Calculated properties

* Ag2HgGeSeS3 [Cm, No. 8], (110)-oriented surface, terminated by half a plane of Hg over S, from the bulk band edges: HSE06 conduction band minimum below the vacuum level 4.9 eV
* YPS4 [I41/acd, No. 142], (101)-oriented surface, terminated by 3 S over Y2S2 and 2 S, from the bulk band edges: r2SCAN conduction band minimum below the vacuum level 3.7 eV
* In3GaO6 [Ia-3, No. 206], (110)-oriented surface, terminated by InO2 over O, from the bulk band edges: HSE06 conduction band minimum below the vacuum level 4.7 eV
* Sr4As2O [I4/mmm, No. 139], (101)-oriented surface, terminated by half a plane of SrO over Sr, from the bulk band edges: r²SCAN+rVV10 conduction band minimum below the vacuum level 1.1 eV
* BaPdWO6 [P312], (11-20) surface, ending in O over O, from the bulk band edges: r2SCAN conduction band minimum below the vacuum level 4.9 eV
* In3AsSe2S [Pmn21, No. 31], (110)-oriented surface, terminated by S over InSe, from the bulk band edges: HSE06 conduction band minimum below the vacuum level 5.0 eV
* CaGeN2 [I-42d], (101) surface, ending in half a plane of N over Ca, from the bulk band edges: r2SCAN conduction band minimum below the vacuum level 0.2 eV
* BaTeS3 [Pnma, No. 62], (011)-oriented surface, terminated by S over Ba, from the bulk band edges: HSE06 conduction band minimum below the vacuum level 2.6 eV
* La(SO4)Cl [P21/c, No. 14], (11-2)-oriented surface, terminated by O over O, from the bulk band edges: r2SCAN conduction band minimum below the vacuum level 3.3 eV
* orthorhombic PbCl2, (100)-oriented surface, terminated by Cl over Pb and Cl, from the bulk band edges: r²SCAN+rVV10 conduction band minimum below the vacuum level 3.3 eV
* Nd3CuSnS7 [P63], (11-20) surface, ending in half a plane of Cu2Sn2S2 over 2 S, from the bulk band edges: r2SCAN (remark: 4f levels left out) conduction band minimum below the vacuum level 3.7 eV
* KSbS2 [C2/c, No. 15], (010)-oriented surface, terminated by K over Sb, from the bulk band edges: HSE06 conduction band minimum below the vacuum level 2.2 eV
* olivine-type Mg2GeS4, (121)-oriented surface, terminated by S over 2 S, from the bulk band edges: r2SCAN conduction band minimum below the vacuum level 4.1 eV
* Cu2BeGeTe4 [I-4, No. 82], (103)-oriented surface, terminated by Cu over Te, from the bulk band edges: r²SCAN+rVV10 conduction band minimum below the vacuum level 5.1 eV
* weberite-type Ag2NiGaF7, (001)-oriented surface, terminated by 4 F over Ag2Ga2, from the bulk band edges: r²SCAN+U conduction band minimum below the vacuum level 4.3 eV
* Na2Se2 [P63/mmc, No. 194], (0001)-oriented surface, terminated by half a plane of Na over Se, from the bulk band edges: HSE06 conduction band minimum below the vacuum level 2.5 eV